DFT results

r²SCAN+rVV10 run on GaN(10-10) slab with 9.1 HCl per nm² adsorbed on its originally bare surface, cell area 0.99 nm² (remark: a rebuilt layer, which a real surface needn't reach; from a provisional projection) finished: mean ICOHP for Cl-Ga pairs where the added Cl binds to 1 Ga = -7.13 eV, mean chlorine–gallium bond order (ICOBI) for added chlorine bound to 1 Ga = 0.91
r²SCAN+rVV10 run on hydroxylated β-Ga2O3(010) surface (5.8 terminal OH nm⁻², 5.8 bridging OH nm⁻²) after substitution of Cl for 5.8 OH nm⁻², cell area 1.37 nm² (remark: from a provisional projection) finished: mean ICOHP for Cl-Ga pairs where the added Cl binds to 1 Ga = -6.17 eV, mean chlorine–gallium bond order (ICOBI) for added chlorine bound to 1 Ga = 0.76